Simulation summary

popovite (Cu5O2(AsO4)2) / r2SCAN / distance of the first peak above the first inflection: 3.5 eV
CuMnO3F (C2/m, No. 12) / r2SCAN / distance of the first peak above the first inflection: 1.7 eV
KNiIO6 (P312) / r2SCAN / distance of the first peak above the first inflection: 0.4 eV
sinoite (disilicon dinitride oxide) / r2SCAN / distance of the first peak above the first inflection: 0.8 eV
Ni5(SeO3)4Br2 (P-1, No. 2) / r2SCAN / distance of the first peak above the first inflection: 0.5 eV
LiNiPO4 (Cmcm) / r2SCAN / distance of the first peak above the first inflection: 0.4 eV
KCu2H3P2O8F2 (C2/m, No. 12) / r2SCAN / distance of the first peak above the first inflection: 0.4 eV
triplite (manganese(II) phosphate fluoride) / r2SCAN / distance of the first peak above the first inflection: 2.4 eV
BaCrP2O7 (P-1, No. 2) / r2SCAN / distance of the first peak above the first inflection: 2.3 eV
quadruple perovskite SrCu3Sn4O12 / r2SCAN / distance of the first peak above the first inflection: 0.4 eV
La2SBr2 (R-3m, No. 166) / r2SCAN / distance of the first peak above the first inflection: 1.8 eV
CuS2Br6 (P-1, No. 2) / r2SCAN / distance of the first peak above the first inflection: 0.5 eV
BaCu2O2 (I41/amd, No. 141), element: O, hole: whole / r2SCAN / distance of the first peak above the first inflection: 0.6 eV